Calculated properties

formula, symmetry, system, theory, remark, result
Ta3N5 glass, -, "reaction Ta-N + HBr → Ta-Br + H-N of one molecule with one Ta-N bond, for cleavage of one 2 Å bond selected for a low transition-state energy, where the attacked Ta has 5 N neighbors and the departing N has 3 Ta neighbors, with angles of 113° and 137° to the bond at that N", r2SCAN+rVV10, this method missed its lab check on reaction energies; a learned potential made the glass; other bonds change too; the search is unsure in glasses with a metal; the molecule splits at another bond first; the attacked bond doesn't fully break, "reaction energy ΔE referenced to the isolated molecule and the bare glass, negative if favorable 0.35 eV"
In2O3 in the amorphous phase, -, "O atom (bonded to 4 In; 3.83 Å from the defect) at interstitial H (charge +1; as a hydroxyl; nearest metals In at 2.4 Å, In at 2.7 Å, In at 2.8 Å, In at 2.9 Å and In at 3.7 Å)", r²SCAN, "not checked against measurements; a learned potential made the glass; without the cell's charged background, about 0.2 eV higher per unit of positive charge; with the core hole its sign may differ", "initial-state ΔBE(O 1s) vs. the O mean in the defect-free film 0.46 eV; initial-state contribution to the O 1s binding energy shift, referenced to the same atom with no defect present 0.06 eV"
a-Al2O3/a-InGaZnO4 stack, -, Al atom (bonded to 3 O at 1.71 to 1.75 Å and 1 N at 2.05 Å; bonded to the added N; 2.1 Å into the amorphous Al2O3 from the interface) at an O vacancy with 2 N in place of 2 O beside it (charge +6; 0.1 Å into the amorphous Al2O3 from the interface) in a stack, HSE, one small model of the interface; includes a wider rearrangement of the stack; an unsure alignment; atoms move off their sites, IAO partial charge on Al in the ground state 1.38 e
"initially bare NiAl(110), then modified (added Cl: 8.7 per nm²)", -, "recoil ejection of Cl from the surface, kick along the outward normal to the Cl atom, which has 1 Cl-Ni and 2 Cl-Al bonds to the surface and is outermost, 0.92 nm² cell at 0 K", r2SCAN molecular dynamics, not checked against measurements; the fragment may still share charge with the slab where its flight was stopped, recoil ejection threshold 3.74 eV; recoil-threshold to frozen-atom-removal energy ratio 1.04
wurtzite GaN, "P63mc, #186", "nearest-neighbor Sc_Ga–Mn_Ga pair, charge +1, spin 3/2, about Cs symmetry, nucleus: N with 1 Mn at 1.96 Å and 3 Ga at 1.97 to 1.98 Å, 1.96 Å from the atom with the most spin", HSE, -, ¹⁴N principal hyperfine coupling constant (smallest in magnitude) 5.95 MHz; principal component of A(¹⁴N) with the second-largest magnitude 6.04 MHz; largest-magnitude principal value of the ¹⁴N hyperfine tensor 11.0 MHz; core-polarization correction to the ¹⁴N Fermi-contact hyperfine coupling -0.91 MHz
low-cristobalite SiO2 (101) facet carrying trimethylsilyloxy groups at 2.4/nm² and OH at 2.4/nm², -, "N atom (in a molecule with no bond to the surface; bonded to 2 C and Hf; one of 3 alike) of intact adsorbed HfCp(NMe2)3, surface concentration Γ = 0.61 nm⁻²", r2SCAN+rVV10, one of several forms of this termination, d_min(N–C) 1.45 Å; distance from N to its farthest bonded C neighbor 1.46 Å; length of the N–Hf bond 2.07 Å; perpendicular height above the outermost heavy atom of the adsorbate-free substrate 3.0 Å
the reaction Rh(MeCp)(chd)* → Rh(MeCp)* + chd* on Rh(100), -, "chd: 1,3-cyclohexadiene", RPBE//rev-vdW-DF2, "an adsorbed state has a lower form, perhaps behind a barrier; the path may rise further; only an estimate, as no saddle converged; the reactant is unbound in this method, so this means little", "intrinsic activation energy of the surface step, from the adsorbed reactant 1.08 eV"
clean (111) surface of iridium, -, "gain peak (mostly the antisymmetric deformation of CH3 bonded to N; the higher in wavenumber of 2 such) in the infrared difference spectrum (after less before, reacting groups only, field normal to the surface, 20 cm-1 line width) of the step Hf(NMe2)4 → Hf(NMe2)3* + NMe2*, cell area 1.0 nm²", r2SCAN+rVV10, not checked against measurements; the product may have lower forms, IR intensity gained per cell (single-line equivalent at equal height) 8.1 km/mol
gaseous [CuF]2, -, name: copper monofluoride dimer, binary-encounter-Bethe (BEB) theory on G0W0 levels//ωB97X-D3(BJ), not checked against measurements, "σ_ion (total, electron impact, 10 eV) 0.0489 Å²; σ_ion (total, electron impact, 12 eV) 0.355 Å²; σ_ion (total, electron impact, 15 eV) 1.32 Å²; σ_ion (total, electron impact, 20 eV) 3.14 Å²; σ_ion (total, electron impact, 30 eV) 5.76 Å²; σ_ion (total, electron impact, 50 eV) 8.51 Å²"
"OH/H-terminated AlN(10-10) (one OH on each surface Al, one H on each surface N)", -, "gain peak (mostly the O-H stretch of weakly hydrogen-bonded OH bonded to Al and Mo) in the infrared difference spectrum (after less before, reacting groups only, field normal to the surface, 20 cm-1 line width) of the step O-H* + MoO2Cl2 → O-MoO2Cl* + HCl, cell area 0.9 nm²", r2SCAN+rVV10, not checked against measurements; the product may have lower forms, IR intensity gained per cell (single-line equivalent at equal height) 6.4 km/mol
beta-Ga2O3, "C2/m, #12", "nearest-neighbor Zr_Ga–Zn_Ga pair, charge +1, spin 1/2, on the Ga site with 4 O at a mean 1.84 Å and the Ga site with 6 O at a mean 2.00 Å, about C1 symmetry, nucleus: Ga with 6 O at 1.92 to 2.06 Å, 2.02 Å from the atom with the most spin", r2SCAN on HSE06 geometries, the isotropic part lacks core polarization; in a test radical the isotropic part was over 25% off the all-electron value, Fermi contact term for ⁶⁹Ga -49.6 MHz; axial hyperfine coupling constant b of ⁶⁹Ga (with A∥ = a + 2b) -0.34 MHz
reaction 5 Ti(N(CH3)2)4(g) + 3 SiH4(g) → Ti5Si3(s) + 20 CH3NCH2(g) + 16 H2(g), -, -, CCSD(T) with measured sublimation enthalpies and rev-vdW-DF2's formation energy of the solid, -, "change in enthalpy on reaction, ΔH, at 298 K 22.77 eV"